DFT results

compound, case, functional, remark, result
amorphous indium zinc oxide with an atomic In:Zn ratio of 1:5, "O atom (bonded to 4 Zn; 3.83 Å from the defect) at an O vacancy (charge +2; the missing O was bonded to 4 Zn; nearest metals Zn at 2.1 Å, Zn at 2.4 Å, Zn at 2.5 Å, Zn at 3.1 Å and Zn at 3.2 Å)", r2SCAN, such values missed their lab check; a learned potential made the glass; includes a lasting rearrangement of the glass, C_Q(¹⁷O) 1.22 MHz; asymmetry parameter of the nuclear quadrupole interaction 0.82
antipolar orthorhombic (Pbca) HfO2 with La on 6.25% of the cation sites and compensating vacancies on 1.56% of the O sites, "clamped to the polar phase's (001) plane at -1% biaxial strain, in its own lowest orientation, one quasi-random Hf30La2O63 cell", LDA, not checked against measurements, "min(apc, bpc, cpc) 4.953 angstrom; intermediate pseudo-cubic cell parameter 5.071 angstrom; maximum pseudocubic lattice parameter 5.159 angstrom"
the aqueous cleavage of the Si-Ge bond of SiH2(GeH3)-GeH3 (a cluster model of SiGe) by F⁻, "4 further explicit waters, etchant at 1 mol/L, associative path", LC-ωPBE-D3(BJ)/SMD//B3LYP-D4, this method missed its lab check, G(product complex) − G(separated reactants) at 25 °C -6.2 kJ/mol
amorphous In-Zn oxide (In:Zn = 1:1), "Zn atom (bonded to 6 O at 2.05 to 2.25 Å), defect-free, quenched sample 6", LAK on r²SCAN geometries, such values missed their lab check; a learned potential made the glass, zinc-67 quadrupolar coupling C_Q -7.6 MHz